Simulation summary

α-cristobalite SiO2(101) with 4.9 single silanols per nm², etch step (*O)3SiF + HF(g) + MeOH(g) → (*O)2SiF2 + *OH + CH3OH(g) (HF breaking the Si-O back bond, with MeOH as the proton's relay), 1.63 nm² cell / rev-vdW-DF2//r2SCAN+rVV10 (remark: not checked against measurements) / total adsorption energy of the two co-adsorbed reactants (negative for exothermic adsorption): -1.43 eV / E_rxn (non-interacting products minus non-interacting reactants): 0.23 eV / reaction energy E_rxn (separated reactants to separated products, best of the sites sampled): -0.36 eV / energy of the adsorbed products relative to the separated reactants: -0.36 eV